Computed values

Crystal & Space group & System & Theory & Remark & ΔE$_{sub}$ [eV] \\
\hline
La-Ag-Al compound LaAg$_3$Al & I4mm, tetragonal & substitutional In impurity at the Al site (In$_\text{Al}$), sublattice concentration 1/5 & r²SCAN & - & 0.06 \\
Ti4InN2S & P-6m2 & Tl substituting for In, 1 in 4 & PET-OMat-S (machine-learned potential) & - & 0.47 \\
tetragonal Mg$_2$TiO$_4$ & - & substitutional Zr impurity at the Ti site (Zr$_\text{Ti}$), sublattice concentration 1/4 & SevenNet-0+D3(BJ) (machine-learned potential) & - & -0.20 \\
D019 WIr3 & P63/mmc & Lu substituting for W, 1 in 6 & PET-OMAD-S (machine-learned potential) & - & -0.52 \\
hexagonal ZrO & P$\bar{6}$2m, hexagonal & substitutional In impurity at the Zr site (In$_\text{Zr}$) (6-fold site), sublattice concentration 1/18 & HSE06 & - & 4.56 \\
InGa$_5$Se$_2$S$_4$ & Cm, monoclinic & substitutional Cl impurity at the Se site (Cl$_\text{Se}$) (site 2 of 2), sublattice concentration 1/6 & rVV10 & - & 0.52 \\
IrO2 & P42/mnm & Na substituting for Ir, 1 in 8 & HSE06 & doubtful: it includes the strain energy of another functional's geometry & 1.20 \\
Ba2LaRuO6 & R-3 & V substituting for Ru, 1 in 4 & r²SCAN+rVV10 & not the ground state & -4.49 \\
cobalt zinc germanide Co$_3$Zn$_2$Ge$_2$ & R$\bar{3}$m, rhombohedral & substitutional Rh impurity at the Co site (Rh$_\text{Co}$) (11-fold site), sublattice concentration 1/12 & PET-OMat-S (machine-learned potential) & - & -0.48 \\
Na$_2$CdGeSe$_4$ & I$\bar{4}$, tetragonal & substitutional Sb impurity at the Ge site (Sb$_\text{Ge}$), sublattice concentration 1/4 & LDA & doubtful: it includes the strain energy of another functional's geometry & 1.25 \\
ruthenium oxide RuO$_2$ & Pa$\bar{3}$, cubic & substitutional vanadium impurity at the Ru site, sublattice concentration 1/8 & LDA & doubtful: it includes the strain energy of another functional's geometry & -3.10 \\
beta-KP$_2$SbSe$_6$ & - & substitutional Ca impurity at the K site (Ca$_\text{K}$), sublattice concentration 1/4 & HSE06 & doubtful: it includes the strain energy of another functional's geometry & -0.21 \\
barium niobium oxide Ba$_2$Nb$_5$O$_9$ & P4/mmm, tetragonal & substitutional Rb impurity at the Ba site (Rb$_\text{Ba}$), sublattice concentration 1/4 & HSE06 & - & 1.83 \\
TiSiC$_2$ & Pmc2$_1$, orthorhombic & substitutional vanadium impurity at the Ti site, sublattice concentration 1/8 & r²SCAN & - & 1.26 \\
indium gallium antimonide In$_5$Ga$_2$Sb$_7$ & I$\bar{4}$m2, tetragonal & substitutional Bi impurity at the Sb site (Bi$_\text{Sb}$) (site 3 of 4), sublattice concentration 1/14 & HSE06 & - & 0.41 \\
trigonal HfTaS2Se2 & P3m1 & substitutional chlorine on the sulfur site (ClS) (next to 3 Hf), 1 in 8 & r²SCAN+D3(BJ) & - & 0.11 \\
Ti5Ge2Bi & Fmmm & Zn substituting for Ge, 1 in 8 & r²SCAN & - & 1.63 \\
rhombohedral Sb$_2$Te$_3$ & - & substitutional Ni impurity at the Sb site (Ni$_\text{Sb}$), sublattice concentration 1/14 & r²SCAN+rVV10 & - & 0.62 \\
La-Co-Bi compound La$_3$CoBi & R$\bar{3}$m, rhombohedral & substitutional Ru impurity at the Co site (Ru$_\text{Co}$), sublattice concentration 1/7 & r²SCAN+rVV10 & - & -0.50 \\
B1 SrO & - & substitutional In impurity at the Sr site (In$_\text{Sr}$), sublattice concentration 1/16 & SevenNet-l3i5 (machine-learned potential) & - & 3.64 \\
aluminum boride AlB$_2$ & P6/mmm, hexagonal & substitutional Hf impurity at the Al site (Hf$_\text{Al}$), sublattice concentration 1/18 & r²SCAN & doubtful & -1.88 \\
Na3TeH & P63/mmc & I substituting for Te, 1 in 6 & PBEsol & - & 0.72 \\
Hf-Pt-Al compound HfPtAl & P$\bar{6}$2c, hexagonal & substitutional Au impurity at the Pt site (Au$_\text{Pt}$) (9-fold site), sublattice concentration 1/12 & r²SCAN & - & 1.50 \\
YGeS & I4/mmm, tetragonal & substitutional Bi impurity at the Ge site (Bi$_\text{Ge}$), sublattice concentration 1/10 & LDA & doubtful: it includes the strain energy of another functional's geometry & -0.01 \\